DFT results

* 4H-silicon carbide, complex formed by a B-on-Si substitution and a Cl-on-C substitution, 4H polytype, charge -1, spin 1/2, on the hexagonal site of C and the quasi-cubic site of Si, about C1 symmetry, nucleus: Cl with 2 Si at 2.14 to 2.44 Å and 1 B at 2.31 Å, part of the defect, 2.44 Å from the atom with the most spin: PBEsol on HSE06 geometries eQV_zz/h for ³⁵Cl -20.2 MHz, atomic spin population (Voronoi partitioning) 0.018 electrons